DFT results

Formula & Symmetry & Method & Remark & Magnetic moment per atom [Bohr magnetons per atom] \\
\hline
Co$_{3}$NiN & Pm$\bar{3}$m & GGA-PBE & - & 1.0 \\
Na$_{5}$Co$_{2}$F$_{12}$ & P1 & PBE+U & the magnetic order is undecided & 0.1 \\
UNi$_{4}$P$_{2}$ & P4$_{2}$/mnm & r²SCAN & - & 0.0 \\
Na$_{5}$Li$_{2}$Mn$_{3}$Se$_{10}$ & C2/m & r²SCAN & - & 0.4 \\
LiCu$_{3}$Fe$_{4}$O$_{12}$ & Im$\bar{3}$ & r²SCAN+U & - & 0.9 \\
lithium octasulfide & C2 & r²SCAN & - & 0.0 \\
Cd(VO)$_{2}$(PO$_{4}$)$_{2}$ & P2$_{1}$/c & r²SCAN+U & the magnetic order is undecided & 0.1 \\
RbGaF$_{4}$ & P4/mbm & HSEsol & - & 0.0 \\